DFT results

[r2SCAN+rVV10] Si28B6P4O75 glass (a borophosphosilicate with Si, B and P in the atomic proportions 14:3:2), reaction Si-O + H2O → Si-OH + H-O of one molecule with one Si-O bond, reactant state with the molecule at the site, one scissile bond of 1.62 Å picked for a low-energy TS, attacked Si centre bearing 4 O, departing O bearing 2 Si at 144° to the scissile bond (remark: the glass is a bond-switching model): q_Bader(attacked Si) = 3.27 e, Bader charge q(O) of the leaving atom = -1.63 e, Bader charge of the oxygen from the molecule = -1.26 e, partial charge (Bader) on the transferred H = 0.60 e